A Ti dopant on an In site (TiIn) in rhombohedral InGa<sub>2</sub>AlO<sub>6</sub> (space group #146) (1-in-4 replacement) was studied in DFT (PBEsol) (remark: doubtful: the moment doesn't fit the electron count, so bands are partly filled on this k-mesh), where its net spin moment of the cell equals 0.897 μB and its largest spin moment on one atom equals 0.695 μB.
Within DFT (PBEsol), a neutral Al antisite on the P site (AlP) in tetragonal AlPO<sub>4</sub> (space group #82) (biaxial ε<sub>∥</sub> = -1.5% on (001), 48 atoms/cell) is found to have a net spin moment of the cell of 2 μB and a largest spin moment on one atom of 0.368 μB.
A neutral N monovacancy (VN) (site 2 of 8) in triclinic Ge<sub>4</sub>SnSiN<sub>8</sub> (space group #1) (28 atoms per supercell) was studied in r2SCAN+D3(BJ) (remark: doubtful), where its net spin moment of the cell equals 1 μB.
Within DFT (PBE), a Pt dopant on a Ti site (PtTi) in cubic LiSrTiH<sub>6</sub> (space group #216) (1-in-4 replacement) is found to have a net spin moment of the cell of 4 μB and a largest spin moment on one atom of 0.838 μB.